DFT results

trivanadium silicide (Pm3̄n), random distribution of silicon vacancies, starting from ferromagnetic order, with defects on 25% of silicon positions, or 6.2 out of 100 sites in the crystal
functional: GGA-PBEsol
remark: many defects may have changed form on relaxing
density: 5.93 g/cm³
volume change from the perfect crystal with as many sites (uncertain by 0.5 points or more): -3.1 %

solid Fe(C9H10BN6)2 (C9H10BN6 has SMILES c1cnn([BH-](n2cccn2)n2cccn2)c1), molecular crystal, sp. gr. P21/c, Z(primitive) = 4
functional: rev-vdW-DF2
density: 1.541 g/cm³
lattice constant along the unique axis: 16.657 Å

solid Gd(C10H10F7O2)3(bipy) (C10H10F7O2 has SMILES CC(C)(C)C(=O)C=C([O-])C(F)(F)C(F)(F)C(F)(F)F), hypothetical P21/c molecular crystal with 4 formula units in the primitive cell, packing taken from the Dy analog
functional: rev-vdW-DF2
density: 1.723 g/cm³
lattice constant along the unique axis: 20.434 Å

tungsten (Im3̄m), ruthenium atoms randomly occupying tungsten lattice sites, 3.0 defects per 100 lattice sites
functional: GGA-PBEsol
density: 19.5 g/cm³
volume change from the perfect crystal with as many sites (uncertain by 0.5 points or more): -0.4 %

polar orthorhombic (Pca21) HfO₂ with Mg on 6.25% of the cation sites and W on 6.25% of the cation sites, fully relaxed Hf₂₈Mg₂W₂O₆₄ supercell, one special quasi-random structure
functional: r2SCAN+rVV10
density: 10.177 g/cm³
effective polar phonon frequency: 306 cm-1

monoclinic (P21/c) ZrO₂ with La on 3.12% and Sc on 3.12% of cation sites and compensating vacancies on 1.56% of O sites, fully relaxed Zr₃₀LaScO₆₃ supercell, one special quasi-random structure
functional: r2SCAN+rVV10
density: 5.781 g/cm³
effective polar phonon frequency: 340 cm-1

polar orthorhombic (Pca21) HfO₂ with Sr on 3.12% of the cation sites and Ta on 6.25% of the cation sites, fully relaxed Hf₂₉Ta₂SrO₆₄ supercell, one special quasi-random structure
functional: r2SCAN+rVV10
density: 10.367 g/cm³
effective polar phonon frequency: 305 cm-1

solid Mn(hfac)2(H2O)2, crystalline molecular solid, C2/c, 2 formula units per primitive unit cell, crystallographic disorder removed in the model
functional: rev-vdW-DF2
density: 2.030 g/cm³
lattice constant along the unique axis: 8.003 Å

solid Co(tmeda)(C4H14NSi2)2 (C4H14NSi2 has SMILES C[SiH](C)[N-][SiH](C)C), molecular crystal, sp. gr. P21/c, Z(primitive) = 4
functional: rev-vdW-DF2
density: 1.173 g/cm³
lattice constant along the unique axis: 17.824 Å

lanthanum-doped HfO₂, monoclinic P21/c polymorph, 6.25% cation-site substitution, 1.56% of O sites vacant as compensation, on a (111) polar-phase template at +3% epitaxial strain, in its own energetically favored orientation, one Hf₃₀La₂O₆₃ quasirandom configuration
functional: r2SCAN+rVV10
density: 10.054 g/cm³
effective polar phonon frequency: 320 cm-1

P42/nmc-phase Hf₀.₂₅Zr₀.₇₅O₂ whose cation sites are 6.25% Gd and whose O sites are 1.56% vacant, the vacancies compensating the dopant, fully relaxed Zr₂₃Hf₇Gd₂O₆₃ supercell, one special quasi-random structure
functional: r2SCAN+rVV10
density: 7.180 g/cm³
effective polar phonon frequency: 220 cm-1

nickel monoaluminide (Pm3̄m), molybdenum atoms randomly occupying nickel lattice sites, defect-to-lattice-site ratio 2.8:100, corresponding to 6% of the nickel positions
functional: GGA-PBEsol
density: 6.10 g/cm³
volume change from the perfect crystal with as many sites (uncertain by 0.5 points or more): 2.3 %

solid Pr(diglyme)(hfac)3, crystalline molecular solid, P21/c, 4 formula units per primitive unit cell, crystallographic disorder removed in the model
functional: rev-vdW-DF2
density: 1.973 g/cm³
lattice constant along the unique axis: 15.430 Å

solid Os(C11H16)(acac)2 (C11H16 has SMILES CC1=CCC2CC1CC=C2C), hypothetical C2/c molecular crystal with 4 formula units in the primitive cell, packing taken from the Ru analog
functional: rev-vdW-DF2
density: 1.818 g/cm³
lattice constant along the unique axis: 10.146 Å

NiSi (Pnma), randomly placed Zr atoms on Si sites, 3.1 per 100 lattice sites, or 6% of the Si sites
functional: GGA-PBEsol
remark: many defects may have changed form on relaxing
density: 6.24 g/cm³
volume change from the perfect crystal with as many sites (uncertain by 0.5 points or more): 2.1 %

solid Sc(C5H4SiMe3)3 (C5H4SiMe3 has SMILES C[Si](C)(C)c1cc[cH-]c1), molecular crystal, space group Pbca, 8 formula units per primitive cell, hypothetical packing copied from the Lu analogue
functional: rev-vdW-DF2
density: 1.204 g/cm³
shortest lattice constant: 8.029 Å
middle lattice constant: 22.110 Å
longest lattice constant: 28.401 Å

solid Zr2(C12H22N2Si2)2(NMe2)4, molecular crystal, sp. gr. C2/c, Z(primitive) = 2
functional: rev-vdW-DF2
density: 1.346 g/cm³
lattice constant along the unique axis: 10.118 Å

calcium disilicide (R3̄m), antisite mixing between the sublattices, degree of long-range order η = 0.75, 1 for perfect order, 0 for a random alloy
functional: GGA-PBEsol
remark: the lattice partly rebuilt itself on relaxing
density: 2.47 g/cm³
volume change from the perfect crystal with as many sites (uncertain by 0.5 points or more): 1.3 %

HfO₂:Sn (Pca2₁, Sn on 6.25% of cation sites), (001) film, 0% epitaxial strain, one Hf₃₀Sn₂O₆₄ SQS supercell
functional: r2SCAN+rVV10
density: 10.365 g/cm³
effective polar phonon frequency: 310 cm-1

tetragonal (P42/nmc) ZrO2 with Sr on 3.12% of the cation sites, compensating vacancies on 1.56% of the O sites and uncompensated vacancies on 1.56% of the O sites, stress-free, one quasi-random Zr31SrO62 cell
functional: r2SCAN+rVV10
density: 6.008 g/cm³
effective polar phonon frequency: 202 cm-1

P42/nmc-phase ZrO₂ whose cation sites are 6.25% Eu and whose O sites are 1.56% vacant, the vacancies compensating the dopant, fully relaxed Zr₃₀Eu₂O₆₃ supercell, one special quasi-random structure
functional: r2SCAN+rVV10
density: 6.206 g/cm³
effective polar phonon frequency: 223 cm-1

scandium trialuminide (Pm3̄m), rhenium atoms randomly occupying aluminum lattice sites, defect-to-lattice-site ratio 12.0:100, corresponding to 16% of the aluminum positions
functional: GGA-PBEsol
density: 5.06 g/cm³
volume change from the perfect crystal with as many sites (uncertain by 0.5 points or more): -1.9 %

orthorhombic Pca21 ZrO₂ in which Al atoms clustered next to one another take 12.5% of the metal sites and 3.12% of the O atoms are removed to balance the charge, relaxed lattice, Zr₂₈Al₄O₆₂ simulation cell
functional: r2SCAN+rVV10
density: 5.720 g/cm³
effective polar phonon frequency: 272 cm-1

solid Lu(C8H17N2)3 (C8H17N2 has SMILES CC[N-]C(C)=NC(C)(C)C), molecular crystal, space group P21/c, 4 formula units per primitive cell, hypothetical packing copied from the Gd analogue
functional: rev-vdW-DF2
density: 1.441 g/cm³
lattice constant along the unique axis: 19.236 Å

HfO₂:La,V (9.38 and 9.38 cat%, respectively) in the monoclinic P21/c phase, fully relaxed Hf₂₆La₃V₃O₆₄ supercell, one special quasi-random structure
functional: r2SCAN+rVV10
density: 9.201 g/cm³
effective polar phonon frequency: 294 cm-1

solid Mn(C17H29)(C13H23) (C17H29 has SMILES CC(C)(C)c1cc(C(C)(C)C)[c-](C(C)(C)C)c1, C13H23 has SMILES C=C(C=C([CH2-])C(C)(C)C)C(C)(C)C), molecular crystal, sp. gr. P21/c, Z(primitive) = 4
functional: rev-vdW-DF2
density: 1.144 g/cm³
lattice constant along the unique axis: 9.649 Å

solid Ga3(CH2SiMe3)6(N3)3 (CH2SiMe3 has SMILES C[Si](C)(C)[CH2-]), molecular crystal, sp. gr. P1̄, Z(primitive) = 2
functional: rev-vdW-DF2
density: 1.259 g/cm³

solid Pb(C4H10NS)2 (C4H10NS has SMILES CN(C)CC[S-]), molecular crystal, space group P212121, 4 formula units per primitive cell, an ordered model of a disordered crystal
functional: rev-vdW-DF2
density: 2.168 g/cm³
shortest lattice constant: 10.412 Å
middle lattice constant: 10.672 Å
longest lattice constant: 11.460 Å
lowest optical phonon wavenumber at Γ: 21 cm-1